compound; space group; method; shortest Au–S bond length [angstrom]; shortest Np–S bond length [angstrom]; shortest K–S bond length [angstrom]
NpAuKS3; Cmcm, #63; r2SCAN+rVV10; 2.40; 2.72; 3.19